1. α-cristobalite SiO₂(101) surface with 2.4 OSi(CH3)3 and 2.4 OH groups per nm², O atom (bonded to C and Al) of intact adsorbed AlMe2(OiPr), surface concentration Γ = 0.61 nm⁻²: r²SCAN+rVV10 (remark: one of several forms of this termination) interatomic distance between bonded O and C atoms 1.41 Å, interatomic distance between bonded O and Al atoms 1.72 Å, height above the topmost non-hydrogen atom of the adsorbate-free surface -0.4 Å